Calculated properties

Within DFT (r2SCAN), fluorine substituting for oxygen in amorphous indium gallium zinc oxide (In:Ga:Zn = 2:2:1) (charge -1, as a fluoride ion, with two electrons trapped near it, with F bonded to In at 2.08 Å, Ga at 2.13 Å, In at 2.22 Å) (remark: a learned potential made the glass) is found to have a wavenumber of the highest harmonic normal mode of the defect in a frozen host of 480 cm^-1 and a Bader charge q_Bader of that F of -0.79 e. Within transition-state theory on rev-vdW-DF2//r2SCAN+rVV10, tricarbonyl(cycloheptatriene)molybdenum adsorbed on a full inhibitor layer of butylphosphonic acid (bound by BuPO3H2 → PC4H10O3* + ½ H2; 5.9 per nm²), less one molecule per cell, on clean Mo(110) (supercell area 1.54 nm², p_gas = 10 Pa) (remark: not checked against measurements; the reference layer relaxed to a lower form; with estimated vibrations) is found to have a lg θeq for molecular adsorption at 250 °C, with no reactions considered of -10.0. interstitial H in amorphous In-Ga oxide (In:Ga = 1:2) (180-atom sample no. 4, Fermi level at the conduction band minimum, against ½H2) was studied in HISS (remark: a learned potential made the glass; not checked against measurements; includes a lasting rearrangement of the glass), where its defect formation energy at the lowest-energy site (q = -1, OH beside two trapped electrons) equals -0.21 eV. the aqueous cleavage of the Ge-Te bond of GeH2(OH)-TeGeH3 (a cluster model of GeTe) by H3PO4 (3 further explicit waters, etchant at 1 mol/L, direct path with no adduct) was studied in r2SCAN-D4/SMD//B3LYP-D4 (remark: this method missed its lab check; the vibrations don't confirm a saddle), where its Gibbs free energy of the transition state (Ge–O formation, Ge–Te cleavage) relative to the separated reactants at 25 °C equals 68.9 kJ mol⁻¹. gaseous AlClBr⁻ (singlet, anion of: bromochloroaluminium) was studied in ωB97X-D3(BJ), where its harmonic wave number ν̃ of vibration 1 of 3 in order of increasing energy equals 118 cm^-1, its harmonic wave number ν̃ of vibration 2 of 3 in order of increasing energy equals 283 cm^-1 and its harmonic wave number ν̃ of vibration 3 of 3 in order of increasing energy equals 367 cm^-1. an adlayer of atomic F on Rh(211) (1.07 nm² cell) was studied in RPBE//rev-vdW-DF2 (remark: lies above a mixture of thinner and denser layers in rev-vdW-DF2), where its ΔEf per adsorbate at 11.2 nm^-2 vs. F2(g), mean equals -2.15 eV. Within hybrid DFT (HSE06), an O vacancy in amorphous In-Ga-Zn oxide (In:Ga:Zn = 1:3:2) (mean over 4 sites with 2 Ga + 1 Zn around the O site, Fermi level at the conduction band minimum, against ½O2) (remark: a learned potential made the glass; not checked against measurements) is found to have a formation energy in charge state +2 of 4.86 eV. An O atom (bonded to 3 In; 2.49 Å from the defect) at interstitial H (charge -1; as a hydroxyl; nearest metals In at 2.5 Å, In at 2.5 Å, In at 2.6 Å, In at 2.8 Å and In at 2.8 Å) in In2O3 with an amorphous structure was studied in DFT (r2SCAN) (remark: not checked against measurements; a learned potential made the glass; it may ionize in a larger cell; metals trap two of the electrons, and in HSE06 such forms are almost never as stable as charge +1; includes a lasting rearrangement of the glass; without the cell's charged background, about 0.2 eV higher per unit of positive charge; with the core hole its sign may differ), where its O 1s binding energy shift in the initial-state approximation, relative to the O mean in the pristine film equals -0.12 eV and its initial-state contribution to the O 1s binding energy shift, referenced to the same atom with no defect present equals 0.07 eV.